According to DFT (r2SCAN), La2Cu3 [Cmce] has a bare plasma frequency ω_pl of 3.13 eV, a Fermi velocity v_F (rms) of 3.35 ×10⁵ m/s, a ρλ of 17.7 ×10⁻¹⁶ Ω m², a ħω_p,min of 2.71 eV, a highest plasma frequency ω_p in any direction of 3.81 eV and a ρ_0λ along the best axis of 13.0 ×10⁻¹⁶ Ω m².
At the r²SCAN+rVV10 level, Ba4PdP [C2/m] shows a bare plasma frequency ω_pl of 1.66 eV, a Fermi velocity v_F (rms) of 3.03 ×10⁵ m/s, a ρλ of 58.2 ×10⁻¹⁶ Ω m², a ħω_p,min of 1.47 eV, a highest plasma frequency ω_p in any direction of 1.78 eV and a ρ_0λ along the best axis of 48.4 ×10⁻¹⁶ Ω m².